First-principles data

According to HSE06 ΔSCF on r²SCAN+rVV10 geometries, a surface Hf atom (bonded to 3 O and 3 F, and to O of the adsorbate; 2.7 Å below the adsorbate-free surface's top heavy atom) beside intact adsorbed iPrOH on am-HfO2 with a surface F concentration of 6.7 at./nm² (adsorbed at an areal density of 0.84/nm²) (remark: its lab check passed, but had no case like this; one small patch, and a learned potential made the glass; the surface is metastable, as it has a lower form; a bond of the surface opens; less sure for a transition metal in a compound) has a core-level Hf 4f7/2 binding-energy shift (relative to the substrate's own line) of 0.68 eV.